Simulation summary

Ir(111) with adsorbed TiI4 and no other surface species or termination layer (molecular adsorbate, areal density 0.98 nm⁻²) was studied in r²SCAN+rVV10 (remark: partly dissociated, with a bond stretched by over 18%; at best metastable, as a reacted form is lower in r2SCAN+rVV10), where its d_min(Ti_ads-Ir_surf) equals 2.30 Å, its d_min(I_ads-Ir_surf) equals 2.72 Å and its largest change in I-Ti bond length on adsorption equals 0.662 Å.

Ca_Au at the (111) intrinsic stacking fault in Au (Fm-3m) (vs. its position in the bulk host) was studied in r²SCAN (VASP) (remark: not checked against measurements), where its segregation energy in a hexagonally stacked layer 1.2 Å from the fault centre equals -0.044 eV, its segregation energy in a cubic-stacked layer 3.6 Å from the fault centre equals -0.027 eV, its segregation energy in a cubic-stacked layer 6.0 Å from the fault centre equals -0.001 eV and its segregation energy in a cubic-stacked layer 10.7 Å from the fault centre equals 0.001 eV.

An O atom (bonded to 2 In and 1 Ga; to 3 In and 1 Ga without the defect; 3.64 Å from the defect) at interstitial H (charge -1; as a hydroxyl; nearest metals In at 2.3 Å, Zn at 2.4 Å, In at 2.5 Å, Zn at 2.5 Å and In at 2.7 Å) in amorphous In-Ga-Zn oxide (In:Ga:Zn = 4:1:1) was studied in HSE06 on r²SCAN geometries (remark: such values missed their lab check; a learned potential made the glass; it may ionize in a larger cell; metals trap two of the electrons, and in HSE06 such forms are almost never as stable as charge +1), where its C_Q (e²qQ/h) of ¹⁷O equals 5.06 MHz.

a neutral V atom interacting with a neutral Sr atom in vacuum (lowest state found, referenced to the free atoms) was studied in scalar-relativistic r²SCAN (remark: not checked against measurements), where its V(r = 0.25 Å) equals 9174.2 eV, its V(r = 0.3 Å) equals 6054.1 eV, its V(r = 0.35 Å) equals 4143.0 eV, its V(r = 0.4 Å) equals 2838.1 eV, its V(r = 0.45 Å) equals 2016.2 eV and its V(r = 0.5 Å) equals 1482.5 eV.

A Zn atom (neighbours O at 1.91, 1.96, 1.99 and 2.05 Å; nearest metal Ga at 3.03 Å; 5.43 Å from the defect) at an O vacancy (charge +1; the missing O was bonded to 2 In and 1 Zn; nearest metals In at 2.1 Å, Zn at 2.5 Å, In at 2.5 Å, Ga at 3.1 Å and Ga at 3.6 Å) in a-InGaZnO4 (low density, 4.75 g/cc) was studied in HSE06 on r²SCAN geometries (remark: not checked against measurements; a learned potential made the glass; the isotropic part lacks core polarization; this form is never the stable one in HSE06), where its isotropic value of the ⁶⁷Zn hyperfine A tensor equals 10.2 MHz, its smallest-magnitude ⁶⁷Zn A-tensor principal component equals 9.6 MHz, its intermediate-magnitude principal component of the zinc-67 hyperfine interaction equals 9.8 MHz and its ⁶⁷Zn HFC tensor principal value of greatest magnitude equals 11.3 MHz.

one Ga atom on free-standing monolayer h-BN with a single N vacancy was studied in RPBE on r²SCAN+rVV10 geometries (remark: the same calculation in r2SCAN+rVV10 missed its lab check), where its E_bind at the most favourable binding site, free-atom reference, positive when bound equals 1.51 eV, its energy at the top of the pass-through barrier, relative to the atom far from the sheet equals 1.99 eV, its energy relative to an adatom on the pristine sheet at its deepest site equals -1.58 eV and its energy relative to an adatom on the pristine sheet at the transition state for passing through equals 1.92 eV.

fcc Co(100) was studied in r²SCAN+rVV10, where its work function equals 4.43 eV.

Within LAK on r²SCAN geometries, a Ga atom (bonded to 5 O; 3.04 Å from the defect) at an O vacancy holding one H (charge -1; as H on metal; the missing O was bonded to 3 Ga; nearest metals Ga at 1.3 Å, Ga at 2.0 Å, Ga at 2.4 Å, Ga at 3.0 Å and Ga at 3.5 Å) in amorphous GaZnO_x (Ga/Zn = 5/1) (remark: such values missed their lab check; a learned potential made the glass; metals trap two of the electrons, and in HSE06 such forms are almost never as stable as charge +1) is found to have a nuclear quadrupole coupling constant C_Q of ⁷¹Ga of -22.5 MHz.

Within PBE0-D3(BJ), gaseous [SrMe2]2 is found to have a dipole moment of 10.16 D, an energy of the highest occupied molecular orbital of -4.50 eV, a computed HOMO-LUMO energy gap of 2.91 eV, a ZPE of 343.3 kJ mol⁻¹, a standard entropy S° at 298 K of 529 J/(mol K) and a calculated harmonic wavenumber of the strongest IR absorption band of 333 cm^-1.

The reaction Hf-O + HCl → Hf-Cl + H-O of one molecule with one Hf-O bond in amorphous HfO2 (at one 2.12 Å bond picked as typical, with the attacked Hf bonded to 6 O, and the leaving O to 4 Hf at angles of 89°, 102° and 137° to the bond) was studied in r²SCAN+rVV10 (remark: this method missed its lab check on reaction energies; a learned potential made the glass; other bonds change too; the search is unsure in glasses with a metal; the molecule falls apart with no barrier), where its change in Gibbs free energy on reaction at 1 bar per gaseous species and 25 °C equals 2.22 eV, its change in Gibbs free energy on reaction at 1 bar per gaseous species and 400 °C equals 2.85 eV and its change in Gibbs free energy on reaction at 1 bar per gaseous species and 900 °C equals 3.66 eV.

calcium and tantalum co-doped tetragonal-phase ZrO2 (P42/nmc), at 3.12% and 6.25% of cation sites, respectively (σ = 0, single SQS configuration, Zr29Ta2CaO64) was studied in DFT (LDA) (remark: not checked against measurements), where its shortest lattice parameter of the pseudocubic cell equals 5.040 Å, its length of the middle pseudocubic axis equals 5.040 Å and its largest pseudocubic lattice parameter equals 5.101 Å.

A freestanding NW (wire axis ∥ [111], D = 1.19 nm) of W (Im-3m) (19 atoms/cell) was studied in DFT (r2SCAN), where its Fermi-level DOS per atom equals 0.855 states/(eV atom).

Within r²SCAN-D4/SMD//B3LYP-D4, rupture of the Si–O bond of Si(OSiH3)2F-OSiH3 (a molecular model of SiO2) by F⁻-assisted water attack in aqueous medium (explicit solvation by 3 further H2O, 1 mol dm⁻³ etchant, by an associative mechanism) (remark: this method missed its lab check) is found to have a ΔG‡ at 25 °C (maximum rise in G from the reactants or any prior minimum) of 44.2 kJ mol⁻¹ and a log10 of the per-bond transition state theory rate in s⁻¹ at 25 °C in 1 M etchant of 5.1.

An In atom (bonded to 5 O; to 6 O without the defect; 3.19 Å from the defect) at an O vacancy (charge 0; the missing O was bonded to 3 In and 1 Zn; nearest metals In at 1.2 Å, Zn at 2.1 Å, In at 2.3 Å, In at 3.1 Å and In at 3.2 Å) in amorphous In-Zn oxide (In:Zn = 1:2) was studied in HSE06 on r²SCAN geometries (remark: such values missed their lab check, which had only other elements; a learned potential made the glass; the structure isn't a minimum in HSE06), where its ¹¹⁵In NMR quadrupolar coupling parameter C_Q equals 263 MHz.

Within DFT (r2SCAN), oxygen vacancy in amorphous Ga2O3 (structure 3, 180 atoms per cell, E_F = E_C, μ = ½E(O2)) (remark: a learned potential made the glass; not checked against measurements) is found to have an E_f at the most stable site (q = +2) of 3.29 eV and an E_f at the most stable site (q = 0) of 3.08 eV.

A substitutional W impurity in Si-I (charge state 0, 2 unpaired spins) was studied in DFT-PBEsol (remark: from a small supercell, whose images affect the defect strongly), where its d(W–Si) for the 4 closest Si atoms equals 2.42 Å and its spring constant along the W–Si axis for each of the 4 nearest Si atoms equals 10.6 eV/Å².

a neutral Co atom interacting with a neutral Ba atom in vacuum (lowest state found, referenced to the free atoms) was studied in scalar-relativistic ωB97M-V (remark: not checked against measurements), where its V(r = 2.2 Å) equals 0.012 eV.

the gas-phase dissociative ionization e⁻ + GaBr3(OMe2) → GaBr2(OMe2)⁺ + Br + 2 e⁻ was studied in B2GP-PLYP-D3(BJ)//ωB97X-D3(BJ) (remark: not checked against measurements), where its E_th (thermochemical, 0 K) equals 10.18 eV.

Within r²SCAN-D4//ωB97X-D3(BJ), gaseous n-C5H12 (name: pentane) (remark: this method's mean absolute error is over its lab check's limit) is found to have an ionisation energy (vertical) of 10.50 eV.

solid C8H18Ge2 (SMILES [CH3][Ge]([CH3])([CH3])[C]#[C][Ge]([CH3])([CH3])[CH3]) (molecular crystal, space group P21/c, 2 formula units per primitive cell, hypothetical packing copied from the Si analogue) was studied in rev-vdW-DF2, where its average length of the Ge–C bonds equals 1.949 Å, its shortest intermolecular C···H distance equals 2.81 Å, its intermolecular d_min(H···H) equals 2.40 Å and its shortest intermolecular Ge···H distance equals 3.68 Å.

Within transition-state theory on ωB97M-V//r²SCAN+rVV10, the reaction O-H* + HfCpCl3 → O-HfCl3* + CpH (HfCpCl3 = trichloro(cyclopentadienyl)hafnium) at a full inhibitor layer of (dimethylamino)trimethylsilane (bound by SiMe3(NMe2) + H* → SiC3H9* + C2H7N; 2.8 per nm²), less one molecule per cell, on OH-terminated amorphous SiO2 (4.1 OH nm⁻²) (10 Pa gas pressure, 1.45 nm² cell) (remark: not checked against measurements; one patch of a glass that a learned potential made; the slab has a lower form; with estimated vibrations) is found to have a log k (base 10, k in s⁻¹) for the surface reaction from the adsorbed state at 250 °C of -3.6.

An O atom (bonded to 1 In and 2 Ga; 3.87 Å from the defect) at interstitial H (charge +1; as a hydroxyl; nearest metals Zn at 2.4 Å, In at 2.6 Å, In at 2.6 Å, Ga at 2.9 Å and Ga at 3.0 Å) in amorphous In-Ga-Zn oxide (In:Ga:Zn = 1:2:1) was studied in DFT (r2SCAN) (remark: such values missed their lab check; a learned potential made the glass), where its C_Q (e²qQ/h) of ¹⁷O equals 5.26 MHz and its asymmetry parameter η of the electric field gradient tensor equals 0.39.

Within ωB97M-V//ωB97X-D3(BJ), the gas-phase dissociation HfCp2Cl2⁻ → HfCpCl2 + Cp⁻ (remark: not checked against measurements) is found to have a fragmentation energy at 0 K of 2.82 eV.

Within DFT (r2SCAN), the Ta interstitial in 4H-SiC (P63mc) (remark: the spin is unsure; a lower state may be missing) is found to have a number of unpaired electrons in the +5 charge state of 0.0, a number of unpaired electrons in the +4 charge state of 1, a number of unpaired electrons in the +2 charge state of 1, a number of unpaired electrons in the 0 charge state of 1, a number of unpaired electrons in the -1 charge state of 0.0 and a μ_Ta in the PAW sphere at defect charge state q = +4 of 0.38 μB.